RPBE on rescaled r2SCAN geometries predicts that an unsupported 1.24-nm-thick nanosheet with (111) faces, made of TiSi2 in Fddd, orthorhombic (a < b < c setting, 20 atomic layers, Si-terminated on both faces with the cut 0.28 Å above the next Si layer, ordered O adlayer of 4.4 atoms/nm² on the top face) (remark: this method missed its lab check on elements' work functions; partly reconstructed from the ideal cut) has a (Φ_top + Φ_bottom)/2 of 4.95 eV. r2SCAN+rVV10 gives initially bare Au(111), after adsorbing 10.3 Cl per nm² (0.87 nm² cell) (remark: a rebuilt layer, which a real surface needn't reach; this method missed its lab check on level shifts) an electronic work function of 7.21 eV and a work function shift with respect to the unmodified surface of 1.94 eV. PBEsol on rescaled r2SCAN geometries gives a free-standing 1.27 nm thick (101) film of Os2Al3 in I4/mmm (21 atomic layers, both faces Al-terminated and cut 0.59 Å above the next Al layer) (remark: this method missed its lab check on elements' work functions) a workfunction ϕ of 3.98 eV. RPBE on rescaled r2SCAN geometries predicts that a free-standing 1.14 nm thick (110) film of WSi2 in I4/mmm (5 atomic layers, with 5.6 H atoms/nm² adsorbed in an ordered layer on the top face) (remark: this method missed its lab check on elements' work functions) has a (Φ_top + Φ_bottom)/2 of 4.64 eV.